Calculated properties

Q: What does linear response in r2SCAN give for Ba4HgGa in P4/mmm?
A: The electron-phonon coupling λ in r2SCAN is 0.32.

Q: What does linear response in r2SCAN give for LiTi2Rh4In in P4/mmm?
A: The electron-phonon coupling λ in r2SCAN is 0.09.